DFT results

At the AM05 level, a neutral W vacancy (site 1 of 2) in hP16-WB3 (P63/mmc) (48-atom cell) shows a density of states within about 0.4 eV of the Fermi level of 0.260 states/eV per atom.
At the HSEsol level, a neutral Ni-on-Al antisite in Ni3Cu2Al (P-3) (36-atom cell) shows a density of states within about 0.4 eV of the Fermi level of 0.282 states/eV per atom, a spin polarisation near the Fermi level of -33.15 %, a net spin moment of the cell of 7.835 μB and a largest spin moment on one atom of 1.103 μB.
According to PBEsol, W at the Ti position (site 5 of 5) in rhombohedral ordered Hf₀.₂₅Zr₀.₁₂₅Ti₀.₆₂₅N (R3m) (x_W = 6.67%) has a density of states within about 0.4 eV of the Fermi level of 0.379 states/eV per atom.
According to rVV10, Y at the Hf position in monoclinic HfSe₃ (P2₁/m) (substitution level 1/8) has a density of states within about 0.4 eV of the Fermi level of 0.281 states/eV per atom.
According to r²SCAN, the neutral Hf self-interstitial in hexagonal Hf₃B₂Bi (P6₃/mmc) (simulation box of 36 atoms) has a density of states within about 0.4 eV of the Fermi level of 0.417 states/eV per atom.
At the PBEsol level, a neutral Cu-on-Pt antisite (next to 8 Al and 2 Ir) in IrPt2CuAl8 (C222) (36-atom cell) shows a density of states within about 0.4 eV of the Fermi level of 0.413 states/eV per atom.
According to r2SCAN+rVV10, trigonal ordered NbW₀.₅Mo₀.₅Se₄ (P3m1) has a density of states within about 0.4 eV of the Fermi level of 0.377 states/eV per atom.
At the r2SCAN+D3(BJ) level, tetragonal Pd₉VNb₂ (P4/mmm) shows a density of states within about 0.4 eV of the Fermi level of 0.647 states/eV per atom, a spin polarisation near the Fermi level of 32.83 % and a largest spin moment on one atom of 2.362 μB.
According to HSE06, a neutral vacancy on the Si sublattice (site 3 of 3) in cubic Fe₈Mn₃Si₅ (Pm-3m) (simulation box of 32 atoms) has a density of states within about 0.4 eV of the Fermi level of 0.359 states/eV per atom, a spin polarisation near the Fermi level of -18.22 %, a net spin moment of the cell of 52.29 μB and a largest spin moment on one atom of 3.260 μB.
According to HSE06, monoclinic Cu₄Ag₂Ni (Cm) has a density of states within about 0.4 eV of the Fermi level of 0.283 states/eV per atom.
At the r²SCAN level, a neutral vacancy on the Pt sublattice in cubic Cu₄PtLa (F-43m) (simulation box of 24 atoms) shows a density of states within about 0.4 eV of the Fermi level of 0.467 states/eV per atom.
According to PBEsol, neutral Zr on the Hf site (next to 4 C and 2 N) in orthorhombic ZrHf₅C₃N₃ (Amm2) (simulation box of 24 atoms) has a density of states within about 0.4 eV of the Fermi level of 0.228 states/eV per atom.
At the HSE06 level, neutral In on the Zr site (site 1 of 2) in tetragonal InZr₃ (I4/mmm) (simulation box of 36 atoms) shows a density of states within about 0.4 eV of the Fermi level of 0.707 states/eV per atom.
At the HSE06 level, neutral Ga on the Ag site in tetragonal SnGaAg₂Sr (I4mm) (simulation box of 25 atoms) shows a density of states within about 0.4 eV of the Fermi level of 0.329 states/eV per atom.
According to r²SCAN, a neutral vacancy on the Si sublattice (site 1 of 3) in tetragonal Pt₃CoCa₂Si₄ (P-4m2) (simulation box of 30 atoms) has a density of states within about 0.4 eV of the Fermi level of 0.465 states/eV per atom, a spin polarisation near the Fermi level of 2.40 % and a largest spin moment on one atom of 1.043 μB.
According to mTASK, Sb at the Sn position in cubic SnRh₃ (Pm-3m) (substitution level 1/8) has a density of states within about 0.4 eV of the Fermi level of 0.861 states/eV per atom.
According to r²SCAN, As at the P position in tetragonal Ni₄TiP₂ (P4₂/mnm) (substitution level 1/8) has a density of states within about 0.4 eV of the Fermi level of 0.737 states/eV per atom.
According to r²SCAN, Ga substituting for Zn (site 2 of 3) in Ca5Zn3 (Fmmm) (1 in 12) has a density of states within about 0.4 eV of the Fermi level of 0.811 states/eV per atom.
At the PBEsol level, Sc6Al2O (Fm-3m) shows a density of states within about 0.4 eV of the Fermi level of 0.932 states/eV per atom.
At the LDA level, Cd at a substitutional site in bcc Na (substitution level 1/32) shows a density of states within about 0.4 eV of the Fermi level of 0.478 states/eV per atom.
At the PBEsol level, tetragonal InCo₂U₂ (P4/mbm) shows a density of states within about 0.4 eV of the Fermi level of 2.067 states/eV per atom.
At the r²SCAN level, Zn at the Ge position (4-fold site) in orthorhombic Pt₂YGe₂ (Cmme) (substitution level 1/12) shows a density of states within about 0.4 eV of the Fermi level of 0.422 states/eV per atom.
According to r²SCAN, Cl substituting for S (next to 2 Nb and 1 W) in a sheet of NbWS2Te2 (1 in 12) (remark: doubtful: the cells may differ in a second way, such as a distortion that only some of them made, so their differences needn't come from the stated change) has a density of states within about 0.4 eV of the Fermi level of 0.461 states/eV per atom.
At the HSEsol level, Sn at the In position in monoclinic In₂NbHf₅ (C2/m) (substitution level 1/8) shows a density of states within about 0.4 eV of the Fermi level of 0.589 states/eV per atom.
According to r²SCAN, rhombohedral PtY₈P₃Te₄ (R-3m) has a density of states within about 0.4 eV of the Fermi level of 0.503 states/eV per atom.
According to PBEsol, Ge substituting for Al in W3Mo3Al2 (R32) (1 in 8) has a density of states within about 0.4 eV of the Fermi level of 0.428 states/eV per atom.
At the HISS level, N substituting for C in Mo5Ge3C (P63/mcm) (1 in 4) shows a density of states within about 0.4 eV of the Fermi level of 0.448 states/eV per atom.
At the HSE06 level, a neutral Ag vacancy (site 1 of 3) in LaAg5Zn7 (C2) (26-atom cell) shows a density of states within about 0.4 eV of the Fermi level of 0.309 states/eV per atom.
At the r2SCAN+rVV10 level, Y at the Ca position in rhombohedral AgPd₃Ca₂ (R-3m) (x_Y = 25%) shows a density of states within about 0.4 eV of the Fermi level of 0.396 states/eV per atom.
At the optB88-vdW level, a neutral Sr vacancy in SrZnBi2 (I4/mmm) (32-atom cell) shows a density of states within about 0.4 eV of the Fermi level of 0.329 states/eV per atom.
At the PBEsol level, Li at the Zn position in hexagonal ZnCaSi (P6₃/mmc) (substitution level 1/8) shows a density of states within about 0.4 eV of the Fermi level of 0.243 states/eV per atom.
According to PBEsol, tetragonal Al₈Cu₃Ni₃Ir₂ (P4mm) has a density of states within about 0.4 eV of the Fermi level of 0.340 states/eV per atom.